Relaxed structures from a DFT study of Cl on O's site next to Hf on Zr's site in ZrO2 (P21/c); on the O site with 3 Zr at 2.05 to 2.16 Å

They can include metastable forms, forms that only their symmetry keeps from distorting, and reference structures, such as a clean host or a free molecule. Many lattices were held, and may come from another functional. Learned potentials proposed many of the starting structures, and made any amorphous part.

A supercell with the defect (1 Cl, 1 Hf, 95 O and 47 Zr atoms, charge +1), relaxed in r2SCAN:
144
Lattice="-4.2917 -10.4497 -5.2508 4.2917 -10.4497 5.2508 -11.1685 5.2249 5.2802" pbc="T T T"
Zr -3.373 -10.226 -3.736
O -4.963 -9.135 -2.763
O -4.479 -11.823 -2.505
O -4.516 -6.613 -2.53
O -2.64 -14.813 -1.802
O -7.787 -9.597 -1.825
O -2.647 -9.6 -1.801
O -2.812 -4.514 -1.735
Zr -6.048 -10.668 -1.531
Zr -6.12 -5.531 -1.531
Zr -3.814 -13.294 -1.076
Zr -8.993 -8.08 -1.09
Zr -3.822 -8.069 -1.1
O -2.073 -17.428 -0.837
O -7.226 -12.191 -0.833
O -2.083 -12.198 -0.813
O -7.261 -7.017 -0.799
O -2.067 -7.019 -0.827
O -12.412 -6.945 -0.789
O -0.189 -19.565 -0.147
O -5.398 -14.426 -0.101
O -0.24 -14.399 -0.104
O -10.563 -9.174 -0.091
O -5.398 -9.199 -0.114
O -0.234 -9.189 -0.107
O -10.557 -3.954 -0.088
O -5.524 -4.042 -0.067
O -0.244 -3.981 -0.076
O -4.907 -11.726 0.121
O -10.069 -6.497 0.136
O -4.915 -6.525 0.116
O -3.076 -13.944 0.833
O -8.22 -8.724 0.835
O -3.067 -8.714 0.83
O -3.115 -3.462 0.785
O -13.358 -3.46 0.857
O -8.259 -3.46 0.863
Zr -1.332 -18.075 1.089
Zr -6.479 -12.836 1.111
Zr -1.344 -12.843 1.086
Zr -11.645 -7.618 1.13
Zr -6.491 -7.627 1.124
Zr -1.325 -7.641 1.11
Zr -11.616 -2.385 1.145
Zr -1.31 -2.463 1.188
Zr -6.537 -2.389 1.153
Zr -4.274 -15.467 1.535
Zr 0.899 -15.466 1.535
Zr -4.25 -10.237 1.528
Zr 0.943 -10.231 1.499
Zr -4.247 -5.03 1.545
Zr 0.914 -5.025 1.524
Zr -4.244 0.194 1.519
Zr -9.399 -10.23 1.555
Zr -9.41 -5.017 1.552
O -2.502 -0.901 1.738
O -2.559 -16.591 1.81
O -7.67 -11.327 1.835
O -2.52 -11.318 1.806
O -12.824 -6.091 1.837
O -7.666 -6.087 1.816
O -2.508 -6.101 1.805
O -7.687 -0.85 1.824
O -0.783 -14.383 2.511
O -5.836 -14.325 2.526
O -10.975 -9.094 2.544
O -5.823 -9.106 2.529
O -0.634 -9.126 2.527
O -10.98 -3.877 2.547
O -5.824 -3.877 2.534
O -0.68 -3.898 2.538
O -5.824 1.332 2.521
O -0.213 -11.852 2.733
O -5.34 -6.569 2.748
O -0.183 -6.581 2.745
O -5.352 -1.338 2.744
O -5.353 -17.034 2.759
O -10.488 -11.769 2.76
O -5.334 -11.792 2.756
O -10.498 -6.568 2.769
O -10.513 -1.329 2.776
O -3.488 -4.359 3.441
O -8.646 -14.786 3.455
O -3.536 -14.843 3.469
O -8.655 -9.592 3.492
O -3.497 -9.587 3.458
O 1.707 -9.631 3.465
O -8.662 -4.366 3.493
O -8.657 0.902 3.472
Zr -1.775 -10.674 3.722
Zr -6.894 -10.646 3.748
Zr -1.763 -5.468 3.743
Zr -6.923 -0.197 3.738
Zr -6.918 -15.888 3.752
Zr -12.063 -10.653 3.757
Zr -12.07 -5.44 3.759
Zr -6.921 -5.438 3.751
Zr -12.116 -0.225 3.773
Cl 2.402 -12.512 3.916
Zr 0.162 -13.426 4.143
Zr -4.675 -2.825 4.146
Zr -4.687 -13.284 4.164
Zr -9.761 -13.209 4.176
Zr -4.683 -8.054 4.166
Zr 0.488 -8.075 4.154
Zr -9.828 -8.049 4.184
Zr -9.844 -2.819 4.175
Zr -9.847 2.416 4.184
O -2.927 -12.23 4.434
O -8.072 -7.008 4.426
O -2.944 -6.981 4.441
O -8.099 -1.733 4.432
O -8.061 -12.171 4.473
O -1.093 -9.214 5.147
O -6.248 -3.943 5.147
O -6.265 -9.163 5.171
O -0.623 -11.773 5.36
O -10.918 -11.698 5.39
O -5.757 -11.702 5.391
O -10.915 -6.485 5.394
O -5.75 -6.486 5.367
O -0.614 -6.521 5.37
O -10.94 -1.27 5.393
O -5.765 -1.25 5.368
O -11.004 4.009 5.384
O -3.931 -8.705 6.086
O 1.239 -8.734 6.056
O -3.91 -3.473 6.057
O -9.118 -3.396 6.121
O -9.108 1.77 6.105
O -9.113 -8.645 6.17
Zr -7.346 -2.354 6.336
Zr -7.35 -7.583 6.377
Zr -2.19 -7.636 6.365
Zr -5.135 -10.206 6.808
Zr -5.059 -5.006 6.751
O -8.378 -5.876 6.909
O -8.524 -11.288 7.077
O -3.351 -6.084 7.057
O -8.503 -0.828 7.062
O -6.703 -9.081 7.808
O -6.626 -3.81 7.754
O -6.152 -6.513 8.003
Hf -7.596 -5.191 8.89
